Compound & Case & Theory & Remark & Mean BEC of La [e] & Mean BEC of Zr [e] & Mean BEC of Sc [e] & Mean BEC of O [e] \\
\hline
orthorhombic Pca2_1 ZrO2 with La and Sc on 6.25% and 6.25% of the cation sites and compensating V_O on 3.12% of the O sites & unstressed, disorder represented by a single Zr28La2Sc2O62 quasirandom cell & r2SCAN+rVV10 & a more distorted form of the stress-free polar phase is lower & 4.29 & 5.31 & 4.02 & -2.67 \\